Calculated properties

1. Sr$_2$Sn, (001)-oriented slab, around 10 angstroms thick, outermost strontium swapped out for europium: HSE magnetization M 1.17 μB per atom
2. VSn3Se8 (P-3m1): rev-vdW-DF2 cell volume per atom 24.5 Å³ per atom
3. PdCrO$_4$ (No. 109), (110) surface, 8.9 Å slab: HSE (remark: doubtful: it includes the strain energy of another functional's geometry) surface energy 1.03 J m⁻²
4. Bi$_3$SbW$_2$O$_{12}$ (No. 8): PET-OMAD-S (machine-learned potential) cell volume per atom 13.6 Å³ per atom
5. Na$_4$GaI$_5$ (No. 12): PET-OMat-S (machine-learned potential) formation energy from the elements -1.19 eV/atom
6. c-boron nitride, Co on the B site, 12.5% Co-doped: DFT-LDA total spin magnetic moment of the cell 0.000 μ_B, largest atomic spin magnetic moment 0.000 μ_B
7. CoNi3Cu4 (Cmm2), neutral Cu vacancy (site 3 of 3), 32-atom cell: GGA-PBEsol average DOS within approximately ±0.4 eV of the Fermi level 1.111 states/eV per atom, near-E$_F$ spin polarization -52.45 %, total spin magnetic moment of the cell 11.16 μ_B, largest atomic spin magnetic moment 1.688 μ_B
8. NbW$_3$S$_7$Se (No. 156), Sb on the S site (site 6 of 7), 1/21 substitution: r2SCAN+D3(BJ) lattice parameter along the a axis 3.237 Å, c 24.84 Å, average distance from the dopant site to its 3 nearest neighbors 2.769 Å, atomic volume change ΔΩ/Ω$_0$ 1.248 %
9. Al$_3$B$_5$N$_5$P$_3$ (No. 8), neutral interstitial B, 32-atom cell, μ$_i$ = μ$_i$(pure element): rVV10 (remark: doubtful) E$_f$ 1.04 eV
10. copper(III) fluoride (No. 12), 2D sheet, 2-layer: DFT-LDA electron affinity χ 8.86 eV
11. Cu$_2$B$_2$S$_3$Se (No. 5), Pt on the Cu site, 1/8 substitution: HSE (remark: doubtful: it includes the strain energy of another functional's geometry) energy of substitution 1.63 eV
12. diamond cubic tin, substitutional Pt atom, 1/32 substitution: TM (remark: doubtful: it includes the strain energy of another functional's geometry) energy of substitution 0.71 eV